First-principles data

RPBE predicts that silver impurity at the CSL Σ9 (114)[1-10] symmetric tilt boundary in fcc copper (solute concentration at the boundary of 1 atom/1.08 nm²) (remark: only its sign in r2SCAN was checked against measurements) has a Rice-Wang change in the work of separation per solute atom (negative if embrittling) (solute left where the cleavage finds it) of -0.13 eV. DFT (r2SCAN) gives P substituting for Sc at the coincidence interface of Al3Sc(111) with Ti-terminated TiN(111) (one solute atom per 0.87 nm², matched at 1:4 surface cells, rotated by 0°, TiN strained by -3.4% and -3.4%) (remark: this method missed its lab check; an idealized interface, with no sites tried inside the TiN; the conductor would break within itself first) a Rice-Wang change in the work of separation per solute atom (negative if embrittling) (solute on the TiN fracture surface) of -0.38 eV and a change in the work of separation per area (solute on the TiN fracture surface) of -0.07 J/m². DFT (r2SCAN) predicts that H solute atom in the [001]-tilt Σ5 (210) symmetric grain boundary of bcc W (solute concentration at the boundary of 1 atom/0.90 nm²) (remark: only its sign was checked against measurements) has a Rice-Wang change in the work of separation per solute atom (negative if embrittling) (solute left where the cleavage finds it) of -0.68 eV and a change in the work of separation per area (solute left where the cleavage finds it) of -0.12 J/m². DFT (PBEsol) gives W_Al at the Σ3 (112)[1-10] STGB in CsCl-type RuAl (solute concentration at the boundary of 1 atom/0.87 nm²) (remark: not checked against measurements) a Rice-Wang change in the work of separation per solute atom (negative if embrittling) (solute at its most stable site on either fracture surface) of 0.33 eV. DFT (PBEsol) gives Sn at the Σ9 (221)[1-10] symmetric tilt grain boundary in bcc Mo (one solute atom per 0.89 nm²) (remark: only its sign in r2SCAN was checked against measurements) a Rice-Wang change in the work of separation per solute atom (negative if embrittling) (solute left where the cleavage finds it) of -1.22 eV. DFT (PBEsol) gives substitutional S on the Ni sublattice at the Σ5 (310)/[001] STGB in fluorite NiSi<sub>2</sub> (solute concentration at the boundary of 1 atom/0.92 nm²) (remark: not checked against measurements; the fracture surfaces are metastable; the cut leaves faces that lie above the crystal's plain ones) a Rice-Wang change in the work of separation per solute atom (negative if embrittling) (solute at its most stable site on either fracture surface) of -2.25 eV. RPBE predicts that Au at the Cu(111)/β-Si<sub>3</sub>N<sub>4</sub>(0001) coincidence interface (1 solute per 0.50 nm², 9:1 surface unit cell match, twist angle 0°, Si<sub>3</sub>N<sub>4</sub> strain -0.3% and -0.3%) (remark: the same calculation in r2SCAN missed its lab check; an idealized interface, with no sites tried inside the Si3N4; the conductor would break within itself first; the fracture surfaces are metastable; includes a transfer of charge that parted faces wouldn't have) has a Rice-Wang change in the work of separation per solute atom (negative if embrittling) (solute on the Si3N4 fracture surface) of 0.82 eV. RPBE gives S substituting for Ni at the coincidence interface of NiAl(110) with bcc Ta(110) (A = 0.70 nm² per solute, coincidence lattice of 2:3 surface meshes, azimuthal rotation 0°, Ta strained by 0.1% and 0.1%) (remark: the same calculation in r2SCAN missed its lab check; an idealized interface, with no sites tried inside the Ta; the conductor would break within itself first) a Rice-Wang change in the work of separation per solute atom (negative if embrittling) (solute on the Ta fracture surface) of -2.54 eV. DFT (r2SCAN) predicts that interstitial F at the coincidence interface of Al3Sc(111) with Ru(0001) (one solute atom per 0.87 nm², matched at 3:13 surface cells, rotated by 16.1°, Ru strained by 2.7% and 2.7%) (remark: this method missed its lab check; an idealized interface, with no sites tried inside the Ru; the conductor would break within itself first) has a Rice-Wang change in the work of separation per solute atom (negative if embrittling) (solute on the Al3Sc fracture surface) of -1.68 eV and a change in the work of separation per area (solute on the Al3Sc fracture surface) of -0.31 J/m². DFT (r2SCAN) predicts that Ru at the coincidence interface of Rh(111) with β-Si3N4(0001) (one solute atom per 1.56 nm², matched at 25:3 surface cells, rotated by 30°, Si3N4 strained by 2% and 2%) (remark: this method missed its lab check; an idealized interface, with no sites tried inside the Si3N4; the host has moments that may be an artifact; includes a transfer of charge that parted faces wouldn't have) has a Rice-Wang change in the work of separation per solute atom (negative if embrittling) (solute on the Si3N4 fracture surface) of 2.15 eV and a change in the work of separation per area (solute on the Si3N4 fracture surface) of 0.22 J/m². DFT (r2SCAN) gives H_i at the CoSi<sub>2</sub>(111)/3C-SiC(111) CSL interface (both surfaces Si-terminated) (1 solute per 1.10 nm², 9:13 surface unit cell match, twist angle 13.9°, SiC strain 1.5% and 1.5%) (remark: this method missed its lab check; an idealized interface, with no sites tried inside the SiC; includes a transfer of charge that parted faces wouldn't have) a Rice-Wang change in the work of separation per solute atom (negative if embrittling) (solute on the SiC fracture surface) of -1.32 eV and a change in the work of separation per area (solute on the SiC fracture surface) of -0.19 J/m². r2SCAN+rVV10 gives S substituting for Co at the coincidence interface of Si-terminated CoSi2(111) with two sheets of graphene (one solute atom per 1.10 nm², matched at 3:7 surface cells, rotated by 10.9°, graphene strained by 0.1% and 0.1%) (remark: the same calculation in r2SCAN missed its lab check; an idealized interface, with no sites tried inside the graphene) a Rice-Wang change in the work of separation per solute atom (negative if embrittling) (solute on the CoSi2 fracture surface) of -0.45 eV and a change in the work of separation per area (solute on the CoSi2 fracture surface) of -0.07 J/m².